SnGe2Si4 [P1], Ga substituting for Ge (site 3 of 4), 1 in 8 / DFT-LDA / density of states within about 0.4 eV of the Fermi level: 0.096 states/eV per atom